formula  space group  functional  energy of mixing from PtNiGe and PtPdGe in the P4/nmm structure [meV/atom]
Pt2NiPdGe2  P-4m2  PET-OMat-S (machine-learned potential)  14.87